First-principles data

alpha-aluminium oxide in R3̄c, (Si_Al + Cl_O) complex, charge -1, spin 1/2, about C1 symmetry, nucleus: Cl with 3 Al at 2.13 to 2.22 Å, part of the defect, 2.71 Å from the atom with the most spin by HSE06 (remark: the isotropic part lacks core polarization; in a test radical the isotropic part was over 25% off the all-electron value) → a_iso(³⁵Cl) 44.1 MHz, anisotropic HFCC b for ³⁵Cl (A∥ = a_iso + 2b) 4.51 MHz
monoclinic zirconium oxide, (La_Zr + Cl_O) complex, charge +1, spin 1/2, on the O site with 3 Zr at a mean 2.09 Å, about C1 symmetry, nucleus: Cl with 2 O at 2.35 to 2.68 Å, 3 Zr at 2.49 to 2.97 Å and 1 La at 2.84 Å, part of the defect, 2.35 Å from the atom with the most spin by PBEsol on HSE06 geometries (remark: this charge is never the stable one; the isotropic part lacks core polarization; in a test radical the isotropic part was over 25% off the all-electron value) → a_iso(³⁵Cl) 52.1 MHz, anisotropic HFCC b for ³⁵Cl (A∥ = a_iso + 2b) 33.8 MHz
4H-SiC in P63mc, Cl on C's site next to P on Si's site, 4H polytype, charge -1, spin 1/2, on the hexagonal site of C and the quasi-cubic site of Si, about C1 symmetry, nucleus: Cl with 2 Si at 2.11 to 2.41 Å, part of the defect, 2.41 Å from the atom with the most spin by DD-PBE0 on HSE06 geometries (remark: the isotropic part lacks core polarization) → a_iso(³⁵Cl) 27.4 MHz, anisotropic HFCC b for ³⁵Cl (A∥ = a_iso + 2b) 3.03 MHz
diamond cubic Si in Fd-3m, Se on Si's site next to interstitial Cl, charge 0, spin 1/2, about Cs symmetry, nucleus: Cl with 1 Si at 2.06 Å, part of the defect, 3.03 Å from the atom with the most spin by HSE06 (remark: probably depends on the cell's size; sensitive to the k-mesh; rough, as it's sensitive to the k-mesh; the isotropic part lacks core polarization; in a test radical the isotropic part was over 25% off the all-electron value) → a_iso(³⁵Cl) 10.2 MHz, anisotropic HFCC b for ³⁵Cl (A∥ = a_iso + 2b) 1.03 MHz